DFT results

Calculations on SnPb2SrO [P4/mmm, tetragonal] with LDA yield an energy of formation of -1.00 eV per atom.